Computed values

clean (-111) face of HfO2 in the monoclinic phase, F atom (bonded to W, and to Hf of the surface; one of 2 alike) of intact adsorbed WF6, coverage = 0.76/nm2 | HSE06 ΔSCF on r²SCAN+rVV10 geometries (remark: its lab check passed, but had no case like this; at best metastable, as a reacted form is lower) | F 1s binding energy (referenced to the vacuum level of the adsorbate-free surface, calibrated to one measured line): 690.22 eV